Calculated properties

formula & system & method & remark & initial-state Zn 1s binding-energy shift (relative to its element's mean in the defect-free film) [eV] & initial-state Zn 1s binding-energy shift (relative to the same atom without the defect) [eV] \\
\hline
amorphous mixed oxide of indium, gallium and zinc in the atomic proportions 1:1:4 & Zn atom (neighbours O at 1.92, 1.93, 1.97 and 1.99 Å; nearest metal Zn at 2.90 Å; 2.46 Å from the defect) at interstitial H (charge +1; as a hydroxyl; nearest metals Zn at 2.4 Å, Zn at 2.5 Å, Zn at 2.5 Å, Zn at 2.7 Å and In at 3.2 Å) & r²SCAN & not checked against measurements; a learned potential made the glass; without the cell's charged background, about 0.2 eV higher per unit of positive charge; with the core hole its sign may differ & 0.10 & 0.35 \\
a-GaZnO (Ga:Zn = 1:5) & Zn atom (with a share of the trapped electrons; neighbours O at 1.96, 2.06 and 2.20 Å; nearest metal Zn at 2.42 Å; 2.44 Å from the defect) at interstitial H (charge -1; as a hydroxyl; nearest metals Zn at 2.3 Å, Zn at 2.3 Å, Zn at 2.4 Å, Zn at 2.6 Å and Zn at 2.9 Å) & r²SCAN & not checked against measurements; a learned potential made the glass; it may ionize in a larger cell; metals trap two of the electrons, and in HSE06 such forms are almost never as stable as charge +1; includes a lasting rearrangement of the glass; without the cell's charged background, about 0.2 eV higher per unit of positive charge; with the core hole its sign may differ & 0.35 & 0.67 \\
a-InZnO (In:Zn = 1:5) & Zn atom (bonded to 4 O; to 5 O without the defect; 2.44 Å from the defect) at interstitial H (charge +1; as a hydroxyl; nearest metals Zn at 2.4 Å, Zn at 2.5 Å, Zn at 2.5 Å, Zn at 2.6 Å and Zn at 2.6 Å) & r²SCAN & not checked against measurements; a learned potential made the glass; includes a lasting rearrangement of the glass; without the cell's charged background, about 0.2 eV higher per unit of positive charge; with the core hole its sign may differ & -0.37 & 0.14 \\
amorphous mixed oxide of indium, gallium and zinc in the atomic proportions 1:1:2 & Zn atom (bonded to 5 O; to 4 O without the defect; 2.23 Å from the defect) at interstitial H (charge -1; as a hydroxyl; nearest metals Zn at 2.2 Å, In at 2.4 Å, Zn at 2.4 Å, Zn at 2.7 Å and Zn at 3.0 Å) & r²SCAN & not checked against measurements; a learned potential made the glass; it may ionize in a larger cell; metals trap two of the electrons, and in HSE06 such forms are almost never as stable as charge +1; without the cell's charged background, about 0.2 eV higher per unit of positive charge; with the core hole its sign may differ & -0.37 & -0.35 \\
amorphous In-Ga-Zn oxide (In:Ga:Zn = 1:3:2) & Zn atom (bonded to 5 O; to 4 O without the defect; 3.70 Å from the defect) at an O vacancy holding one H (charge +1; as H on metal; the missing O was bonded to 2 Ga and 1 Zn; nearest metals Ga at 1.8 Å, Zn at 2.0 Å, Ga at 2.8 Å, Zn at 3.3 Å and Ga at 3.5 Å) & r²SCAN & not checked against measurements; a learned potential made the glass; includes a lasting rearrangement of the glass; without the cell's charged background, about 0.2 eV higher per unit of positive charge; with the core hole its sign may differ & 0.02 & -0.07 \\
low-density a-InGaZnO$_4$ (ρ = 5.53 g/cm³) & Zn atom (bonded to 4 O; 3.84 Å from the defect) at interstitial H (charge +1; as a hydroxyl; nearest metals Zn at 2.4 Å, Ga at 2.7 Å, Zn at 2.8 Å, Ga at 2.8 Å and Zn at 2.9 Å) & r²SCAN & not checked against measurements; a learned potential made the glass; without the cell's charged background, about 0.2 eV higher per unit of positive charge; with the core hole its sign may differ & 0.40 & -0.04 \\
a-InZnO (In:Zn = 1:1) & Zn atom (bonded to 4 O; 2.72 Å from the defect) at an O vacancy with one H 3.6 Å away (charge -1; as H on metal; the missing O was bonded to 1 In and 3 Zn; the metals nearest to the vacant site are In at 2.0 Å, Zn at 2.1 Å, In at 2.4 Å, In at 2.6 Å and Zn at 3.1 Å) & r²SCAN & not checked against measurements; a learned potential made the glass; it may ionize in a larger cell; metals trap two of the electrons, and in HSE06 such forms are almost never as stable as charge +1; without the cell's charged background, about 0.2 eV higher per unit of positive charge; with the core hole its sign may differ & 0.07 & 0.06 \\
amorphous In-Ga-Zn oxide (In:Ga:Zn = 4:2:3) & Zn atom (neighbours O at 1.91, 1.97 and 2.14 Å; H at 1.64 Å; nearest metal In at 3.03 Å; 1.64 Å from the defect) at an O vacancy holding one H (charge -1; as H on metal; the missing O was bonded to 1 In, 1 Ga and 2 Zn; nearest metals Zn at 1.6 Å, Ga at 1.7 Å, Zn at 2.0 Å, In at 2.6 Å and Zn at 3.2 Å) & r²SCAN & not checked against measurements; a learned potential made the glass; it may ionize in a larger cell; metals trap two of the electrons, and in HSE06 such forms are almost never as stable as charge +1; without the cell's charged background, about 0.2 eV higher per unit of positive charge; with the core hole its sign may differ & 0.58 & 0.23 \\
a-InZnO (In:Zn = 2:1) & Zn atom (bonded to 4 O; 3.67 Å from the defect) at an O vacancy holding two H (charge 0; as two H on metals; the missing O was bonded to 3 In and 1 Zn; nearest metals In at 2.0 Å, In at 2.1 Å, In at 2.4 Å, Zn at 2.7 Å and In at 3.3 Å) & r²SCAN & not checked against measurements; a learned potential made the glass; with the core hole its sign may differ & 0.24 & 0.07 \\
a-GaZnO (Ga:Zn = 1:1) & Zn atom (bonded to 3 O; 3.78 Å from the defect) at an O vacancy (charge +2; the missing O was bonded to 3 Ga; nearest metals Ga at 1.8 Å, Ga at 2.2 Å, Ga at 2.5 Å, Zn at 2.9 Å and Zn at 3.8 Å) & r²SCAN & not checked against measurements; a learned potential made the glass; includes a lasting rearrangement of the glass; without the cell's charged background, about 0.2 eV higher per unit of positive charge; with the core hole its sign may differ & 0.09 & -0.37 \\
a-GaZnO (Ga:Zn = 1:2) & Zn atom (bonded to 4 O; 3.74 Å from the defect) at interstitial H (charge -1; as H on metal; nearest metals Zn at 1.7 Å, Ga at 1.7 Å, Zn at 2.7 Å, Zn at 3.0 Å and Zn at 3.1 Å) & r²SCAN & not checked against measurements; a learned potential made the glass; usually not the lowest form at this charge; without the cell's charged background, about 0.2 eV higher per unit of positive charge; with the core hole its sign may differ & 0.14 & -0.13 \\
a-GaZnO (Ga:Zn = 2:1) & Zn atom (bonded to 4 O; 3.87 Å from the defect) at interstitial H (charge -1; as H on metal; nearest metals Ga at 1.5 Å, Zn at 2.2 Å, Ga at 2.7 Å, Ga at 3.2 Å and Zn at 3.7 Å) & r²SCAN & not checked against measurements; a learned potential made the glass; usually not the lowest form at this charge; without the cell's charged background, about 0.2 eV higher per unit of positive charge; with the core hole its sign may differ & 0.23 & -0.13 \\
amorphous In-Ga-Zn oxide (In:Ga:Zn = 1:3:6) & Zn atom (bonded to 4 O; 3.64 Å from the defect) at interstitial H (charge -1; as H on metal; nearest metals Zn at 1.7 Å, Ga at 1.9 Å, Zn at 2.1 Å, Ga at 2.4 Å and Zn at 2.9 Å) & r²SCAN & not checked against measurements; a learned potential made the glass; usually not the lowest form at this charge; without the cell's charged background, about 0.2 eV higher per unit of positive charge; with the core hole its sign may differ & -0.02 & 0.20 \\
amorphous mixed oxide of indium, gallium and zinc in the atomic proportions 2:1:3 & Zn atom (bonded to 4 O; 2.87 Å from the defect) at an O vacancy holding two H (charge +2; as one H on metal and a hydroxyl; the missing O was bonded to 4 In; nearest metals In at 2.2 Å, In at 2.2 Å, In at 2.5 Å, Zn at 3.0 Å and In at 3.1 Å) & r²SCAN & not checked against measurements; a learned potential made the glass; includes a lasting rearrangement of the glass; without the cell's charged background, about 0.2 eV higher per unit of positive charge; with the core hole its sign may differ & 0.06 & 0.05 \\
a-InZnO (In:Zn = 1:3) & Zn atom (bonded to 4 O; 3.91 Å from the defect) at interstitial H (charge -1; as H on metal; nearest metals Zn at 1.6 Å, Zn at 1.7 Å, Zn at 2.0 Å, Zn at 2.6 Å and Zn at 3.4 Å) & r²SCAN & not checked against measurements; a learned potential made the glass; usually not the lowest form at this charge; without the cell's charged background, about 0.2 eV higher per unit of positive charge; with the core hole its sign may differ & 0.27 & 0.13 \\
amorphous mixed oxide of indium, gallium and zinc in the atomic proportions 2:3:1 & Zn atom (bonded to 4 O; 2.67 Å from the defect) at interstitial H (charge +1; as a hydroxyl; nearest metals Ga at 2.5 Å, In at 2.6 Å, Zn at 2.7 Å, In at 2.8 Å and Ga at 2.8 Å) & r²SCAN & not checked against measurements; a learned potential made the glass; without the cell's charged background, about 0.2 eV higher per unit of positive charge; with the core hole its sign may differ & 0.51 & 0.30 \\